Calculated properties

Task: estimate the optB88-vdW//rev-vdW-DF2 result for the reaction SiH2Cl2* → SiH2Cl* + Cl* on Si-terminated Mo3Si(110) precovered with 5.9 I per nm² (1.35 nm² cell) (remark: the same calculation in rev-vdW-DF2 missed its lab check on clean surfaces' barriers; the saddle has no imaginary mode on a rigid slab; the layer rearranges into a higher form than its reference, and a lower one may exist; DFT didn't follow the whole path; it binds differently on the clean surface).
Answer: ΔΔE_TS (covered − clean, each vs. gas phase) 2.69 eV

Task: estimate the HSE06 on r2SCAN geometries result for a Zn atom (bonded to 4 O; to 5 O without the defect; 2.38 Å from the defect) at an O vacancy holding one H (charge +1; as H on metal; the missing O was bonded to 1 In and 3 Zn; nearest metals Zn at 2.1 Å, Zn at 2.2 Å, Zn at 2.4 Å, In at 2.4 Å and Zn at 3.1 Å) in amorphous In-Zn oxide (In:Zn = 1:5) (remark: such values missed their lab check; a learned potential made the glass).
Answer: ⁶⁷Zn quadrupolar coupling constant C_Q 34.8 MHz

Task: estimate the ωB97X-D3(BJ) result for the transition state of the gas-phase abstraction Cu(Me-amd) + CH3 → Cu(CH3NC(CH2)NCH3) + CH4 (doublet path; Me-amd: N,N'-dimethylacetamidinate).
Answer: length of the C-H bond being cleaved 1.30 Å, Mayer bond order of the breaking C–H bond 0.55, r(C–H) for the bond being formed 1.39 Å and Mayer's bond order for the nascent carbon-hydrogen bond 0.50

Task: estimate the HISS result for a defect pair of a gallium-site vacancy and beryllium incorporated on the gallium sublattice in wurtzite GaN [#186] (net magnetization 2 μB (q = 0), 3 μB (q = -1)) (remark: the same atoms are lower as another defect; may be a broken-symmetry spin state; the spin is unsure; such values missed their lab check).
Answer: E_em for electron capture at q = 0 (vertical, if radiative) 1.81 eV, Franck-Condon photoionization energy for electron release from charge -1 3.21 eV, vertical transition energy for radiative hole capture, initial charge state -1 0.85 eV and vertical photoionization energy for hole emission from charge state 0 2.25 eV

Task: estimate the HSE result for rhodium incorporated on the tantalum sublattice in orthorhombic N5Ta3 (8f position, CN = 6 (N), average neighbour distance 2.09 Å) (remark: this charge state isn't settled).
Answer: d_NN(Rh–N) at q = +5 1.82 Å, rhodium displacement from the lattice site in the +5 charge state 0.27 Å, d_NN(Rh–N) at q = +4 1.89 Å, rhodium displacement from the lattice site in the +4 charge state 0.22 Å, d_NN(Rh–N) at q = +3 1.94 Å and rhodium displacement from the lattice site in the +3 charge state 0.12 Å

Q: What does r²SCAN give for B diffusion along the (10-13)[1-210] symmetric tilt grain boundary in hcp Ru (remark: this method missed its lab check)?
A: The excess energy of B on a substitutional site over the most favorable B configuration there is 2.07 eV and the relative stability of the B interstitial (energy above the lowest-energy B state there) is 0.00 eV.

Q: What does r2SCAN+rVV10 give for the band of the rock of SiH3 bonded to Si (2 modes per cell) at the reacting site after the step Si2H6(g) → Si2H5* + H* (at the two atoms of one dimer (bare Si and bare Si)) on clean (001) surface of Si0.5Ge0.5, 2×1-reconstructed (lateral cell size 2.5 nm²) (remark: the product may have lower forms)?
A: The harmonic freq. (intensity-weighted avg.) is 516 1/cm and the harmonic wavenumber ν̃ of the deuterated analogue (D instead of H) is 409 1/cm.

Task: estimate the PBEsol on HSE06 geometries result for a defect pair of tin incorporated on the gallium sublattice and nitrogen incorporated on the oxygen sublattice in β-Ga2O3 [#12] (charge +1, spin 1/2, on the Ga site with 6 O at a mean 2.00 Å and the O site with 3 Ga at a mean 1.87 Å, about Cs symmetry, nucleus: O with 3 Ga at 1.85 to 1.98 Å, 2.66 Å from the atom with the most spin).
Answer: isotropic ¹⁷O hyperfine constant A_iso -20.5 MHz, anisotropic part b of the ¹⁷O hyperfine interaction (A∥ = a_iso + 2b) -15.8 MHz, eQV_zz/h at the ¹⁷O nucleus 4.48 MHz and spin density integrated over the atom's Voronoi cell 0.097 electrons

Task: estimate the r²SCAN result for an O atom (bonded to 3 In; to 4 In without the defect; 3.71 Å from the defect) at an O vacancy (charge +2; the missing O was bonded to 4 In; nearest metals In at 2.2 Å, In at 2.2 Å, In at 2.4 Å, In at 2.4 Å and In at 3.0 Å) in amorphous ternary oxide containing indium and zinc in a mole ratio of 5 to 1 (remark: such values missed their lab check; a learned potential made the glass; the sign means little, as η is near 1).
Answer: ¹⁷O NMR quadrupolar coupling parameter C_Q 2.53 MHz and electric field gradient asymmetry parameter 0.96

Q: What does r2SCAN on HSE06 geometries give for N on O's site next to a vacancy of Al in theta-Al2O3 [C2/m] (charge -1, spin 1/2, on the Al site with 4 O at a mean 1.77 Å and the O site with 3 Al at a mean 1.79 Å, about C1 symmetry, nucleus: O with 1 N at 1.35 Å and 1 Al at 1.95 Å, 1.35 Å from the atom with the most spin) (remark: this charge is never the stable one; in a test radical the isotropic part was over 25% off the all-electron value)?
A: The isotropic ¹⁷O hyperfine constant A_iso is -49.9 MHz and the anisotropic part b of the ¹⁷O hyperfine interaction (A∥ = a_iso + 2b) is -53.3 MHz.

Task: estimate the r2SCAN+rVV10 result for a Pca2_1 Hf0.5Zr0.5O2 (100) slab in vacuum (6 cation layers) (P along c, Hf and Zr ordered on alternate planes, Cl substituted for 1 O per 26 Å² on each face, 2 Cl per O removed) (remark: not checked against measurements).
Answer: interlayer relaxation between cation layers 1 and 2 relative to the bulk (numbered from the positive polar surface) -5.4 %, interlayer relaxation between cation layers 2 and 3 relative to the bulk (numbered from the positive polar surface) -0.7 %, interlayer relaxation between cation layers 3 and 4 relative to the bulk (numbered from the positive polar surface) -0.3 %, interlayer relaxation between cation layers 4 and 5 relative to the bulk (numbered from the positive polar surface) -0.7 % and interlayer relaxation between cation layers 5 and 6 relative to the bulk (numbered from the positive polar surface) -4.8 %

Task: estimate the HSE06 on r2SCAN+rVV10 geometries result for polar orthorhombic (Pca21) ZrO2 with Lu on 6.25% of the cation sites and compensating vacancies on 1.56% of the O sites (biaxially strained (-2%) (001) film, single Zr30Lu2O63 SQS, coherent polarization reversal, O-crossing path through Pbcm (cation planes traversed)) (remark: not checked against measurements).
Answer: transition-state energy for polarization switching, relative to the initial polar state 149.6 meV per formula unit

Task: estimate the HSE result for F at a regular As–As bond near the interface of Al2O3 on GaAs(001) with an As-terminated surface (distance from interface 1 1.0 Å, within GaAs, upper (001) face ending in As and adjoining Al2O3) (remark: one site in one model; one charge is only metastable; the passivant doesn't stay bonded at the defect; the defect moves or rebonds away from this site; includes a wider rearrangement of the stack; this method missed its lab check).
Answer: E_t − E_v (0/-1), GaAs -0.24 eV

Task: estimate the rev-vdW-DF2 result for gaseous SnC2H6S in the saturated vapor over solid Sn3(Me)6S3 (molecular crystal in the P21/c structure, primitive cell of 8 formula units) (remark: this method missed its lab check on differences between like compounds; melting and decomposition are ignored; this method overstates metal-organics' vapor pressures, on average over tenfold; this functional's sublimation energies depend on the pseudopotentials).
Answer: vapour-phase mole fraction at the temperature where the vapour pressure reaches 1 Torr 4.1e-14

Q: What does r2SCAN ΔSCF on r2SCAN+rVV10 geometries give for a Si atom (in SiH3; bonded to 3 H, and to 2 Ti of the surface) of the adsorbed product of the step SiH3(NiPr2) → SiH3* + NiPr2* on bare, unpassivated (100) TiN (areal coverage of 0.86 per square nanometer) (remark: its lab check passed, but had no case like this; the product may have lower forms)?
A: The Si 2p3/2 binding energy (referenced to the Fermi level, calibrated to one measured line) is 99.85 eV.

Q: What does ωB97M-V/C-PCM//B3LYP-D4 give for HF2⁻ attack on a Si(GeH3)(OH)2-GeH3 cluster representing SiGe with Si–Ge bond rupture in aqueous medium (associative pathway, 2 additional explicit waters, etchant concentration 1 mol/L) (remark: this method missed its lab check)?
A: The ΔG(separated reactants → reactant complex) at 25 °C is 12.2 kJ mol⁻¹, the ΔG‡(TS1) vs. separated reactants (Si–F formation, 25 °C) is 45.5 kJ mol⁻¹, the G_rel of the 1st intermediate (adduct, T = 25 °C, referenced to separated reactants) is 20.2 kJ mol⁻¹, the G_rel(TS2) at 25 °C (Si–Ge bond rupture, isolated reactants = 0) is 26.4 kJ mol⁻¹, the ΔG(separated reactants → Int2) at 25 °C, with the bond cleaved and a new substituent on the central atom is 6.6 kJ mol⁻¹ and the ΔG‡ of TS3 (step with 3 H transfers) with respect to the separated reactants at 25 °C is 16.0 kJ mol⁻¹.